Simulation summary

germanium-I, hydrogen interstitial adjacent to a substitutional nitrogen impurity, expt. lattice, Q = 0 / r2SCAN meta-GGA (remark: such values missed their lab check; one k-point can split like atoms by about 0.3 eV) / initial-state Ge 2p core-level binding-energy shift relative to the perfect crystal, averaged over 3 atoms 2.2 Å from the defect center: 0.72 eV / Ge 2p binding energy shift relative to defect-free bulk in the initial-state approximation (single atom 2.6 Å from the defect centre): -0.82 eV / average initial-state Ge 2p core-level shift (CLS, binding-energy scale) from pristine bulk for 2 atoms in the shell 3.9 Å from the defect center, lower in value of the shell's 2 environments: 0.00 eV / Ge 2p BE(defective) − BE(pristine), initial state only, 4-atom mean for the higher-valued of 2 kinds of site at 3.9 Å from the defect centre: 0.16 eV / Ge 2p binding energy shift relative to defect-free bulk in the initial-state approximation (single atom 4.0 Å from the defect centre): 0.00 eV / initial-state Ge 2p core-level binding-energy shift relative to the perfect crystal, averaged over 3 atoms 4.1 Å from the defect center: -0.25 eV